Calculated properties

| Crystal | Space group | System | Functional | Result |
|---|---|---|---|---|
| LaAuZn3 | I4mm | 197Au Mössbauer spectrum | DFT-r2SCAN | ΔE_Q(Au) -0.72 mm/s; gold electric field gradient (V_zz) -6.80 ×10²¹ V/m²; η_Q(Au) 0.00 |
| LaIrSi3 | I4mm | - | DFT-r2SCAN | Ir quadrupolar coupling constant C_Q (absolute value) 212 MHz; highest zero-field quadrupole resonance frequency of the Ir nuclei 106 MHz |
| PbHgMnCl6 | P-31c | - | r2SCAN+U+rVV10 | η_Q(Mn) 0.01; Mn quadrupolar coupling constant C_Q (absolute value) 0.197 MHz; highest zero-field quadrupole resonance frequency of the Mn nuclei 0.059 MHz |
| FeCo14Zn | Amm2 | - | r2SCAN + SOC | magnetocrystalline anisotropy K 0.13 MJ/m³; magnetic anisotropy ΔE 0.0092 meV per magnetic atom; anisotropy field B_a 0.17 T; κ (magnetic hardness) 0.22; theoretical (BH)_max 229 kJ/m³ |